Formula & Space group & Case & Theory & Result \\
\hline
Th & Fm-3m & (111) surface & r²SCAN+D4 & surface energy 1.25 J m⁻² \\
tetragonal AlRhTi$_2$ & I4/mmm, no. 139 & - & r²SCAN & total magnetic moment per atom 0.00 μ_B/atom \\
ZrSi2 & Cmcm & (131) surface & r²SCAN & surface energy 1.61 J m⁻² \\
rhombohedral BiSb$_3$Te$_6$ & R3m, no. 160 & - & r²SCAN+rVV10 & total magnetic moment per atom 0.00 μ_B/atom \\